compound & space group & case & functional & remark & result & experimental value \\
\hline
HfZrRuZn & I4/mmm & - & MS-PBEl & - & cell volume per atom 17.5 Å³/atom & - \\
orthorhombic Ta$_3$W$_5$ & No. 25 & - & PBEsol & - & cell volume per atom 16.6 Å³/atom & - \\
Fe3Al2Sn & P-3m1 & - & r²SCAN & doubtful & cell volume per atom 13.8 Å³/atom & - \\
MgTlO6I & P312 & at 16 GPa & HLE17 & - & calculated smallest direct gap 1.758 eV & - \\
KRuF6 & R-3 & - & SevenNet-l3i5 (machine-learned potential) & - & formation energy -2.16 eV/atom & - \\
monoclinic IrRhPt$_4$Al$_4$ & No. 12 & - & rev-vdW-DF2 & doubtful: it includes the strain energy of another functional's geometry & formation energy -0.79 eV/atom & - \\
tetragonal SrGaAlS$_4$ & No. 125 & - & r2SCAN+D3(BJ)-ATM & - & conduction-band effective mass 0.40 m₀ & - \\
tetragonal CoRh$_4$Ti$_5$ & No. 123 & - & PET-OMat-S (machine-learned potential) & - & cell volume per atom 14.6 Å³/atom & - \\
orthorhombic CsMgAgSe$_2$ & No. 67 & - & r²SCAN & - & lowest Γ-point phonon frequency excluding acoustic modes (imaginary reported as negative) 26.51 1/cm; average electronic part of the relative permittivity 4.441; long-wavelength refractive index n$_∞$ averaged over polarisation directions 2.107 & - \\
orthorhombic TiNbRu$_3$Al & No. 38 & - & HSE06 & - & density of states within about 0.2 eV of the Fermi energy 0.117 states/eV per atom & - \\
RbKNaBi & F-43m & - & MACE-MPA-0 (machine-learned potential) & - & formation energy -0.35 eV/atom & - \\
orthorhombic HfNb$_3$N$_4$ & No. 25 & - & MACE-MPA-0 (machine-learned potential) & - & formation energy -1.27 eV/atom & - \\
orthorhombic LuAlTa$_2$O$_8$ & No. 65 & - & MACE-MPA-0 (machine-learned potential) & - & B$_0$ 187 GPa & - \\
triclinic AsF$_4$ & No. 1 & under 1.5 GPa & HSE06+D3(BJ) & - & calculated smallest direct gap 7.146 eV & - \\
monoclinic TiS$_2$ & No. 14 & - & optB88-vdW & - & calculated smallest direct gap 0.421 eV & - \\
orthorhombic ordered Cs$_{0.5}$K$_{0.5}$Na$_{0.75}$Li$_{0.25}$Te & No. 42 & - & PBEsol & - & v$_L$ (polycrystal) 2.784 km s⁻¹; polycrystalline shear wave velocity 1.494 km s⁻¹; elastic Debye temperature θ$_D$ 150.7 K & - \\
La3MoO6 & R-3 & - & r²SCAN & not the ground state & conduction-band effective mass 1.76 m₀ & - \\
orthorhombic W$_3$Cu & No. 71 & - & r²SCAN & - & cell volume per atom 15.0 Å³/atom & - \\
tetragonal Ga$_3$BAs$_4$ & No. 115 & in the Ga$_3$BP$_4$ lattice & HSE06 & - & calculated smallest direct gap 0.945 eV & - \\
tetragonal FeCo$_2$NiN & No. 123 & - & HSE06 & - & net magnetic moment μ 1.44 μ_B/atom & - \\
trigonal CsRhSe$_2$ & No. 164 & - & PBEsol & - & B$_0$ 59 GPa & - \\
tetragonal PdIr$_7$Si$_4$ & No. 121 & - & PBEsol+DMFT & - & calculated electronic band gap 0.00 eV & - \\
Ag2InSnSb2 & R3m & -2.25% uniaxial strain along [0001] & PBEsol & without LO-TO splitting & ω$_{max}$(Γ) 142 1/cm & - \\
trigonal Hf$_2$CoCuGe$_2$ & No. 156 & - & MACE-MPA-0 (machine-learned potential) & - & modulus of rigidity (Hill average) 77.90 GPa; Young's modulus (Voigt–Reuss–Hill average) 198.5 GPa; elastic tensor component C$_{11}$ 255.4 GPa; elastic tensor component C$_{12}$ 117.5 GPa; elastic tensor component C$_{13}$ 90.86 GPa; elastic tensor component C$_{33}$ 218.9 GPa & - \\
orthorhombic Au$_2$Al & No. 36 & - & HSE06 & - & density of states within about 0.2 eV of the Fermi energy 0.234 states/eV per atom & - \\
Na2MgBrClI2 & Immm & - & PBEsol & - & calculated electronic band gap 3.03 eV & - \\
CdZn3S3Te & P3m1 & - & PBEsol & - & B$_0$ 63 GPa & - \\
orthorhombic Au$_3$Cu & No. 65 & - & HSE06 & - & calculated electronic band gap 0.00 eV & Au3Cu (ordered L1_2, Pm-3m): band gap = 0 eV (metallic, no gap) \\
Sn3Si11 & R3m & on the lattice of Ge3Si11 & r²SCAN & - & mean nearest-neighbour distance 2.322 angstrom; avg. NN distance at the Sn site (4 neighbors) 2.458 angstrom & - \\
LaNiSb2 & P4/nmm & -0.5% biaxial strain in the (110) plane & PBEsol+DMFT & - & largest local d moment surviving at long times in the paramagnet 0.076 μB; largest unscreened (instantaneous) d-shell local moment 0.956 μB; quasiparticle mass enhancement 1.198 & - \\
hexagonal InN & No. 187 & - & r²SCAN & - & density of states within about 0.2 eV of the Fermi energy 0.104 states/eV per atom & - \\
orthorhombic RuPt$_3$ & No. 47 & - & r²SCAN & doubtful & mean carrier speed at the Fermi energy 3.482 10⁵ m/s & - \\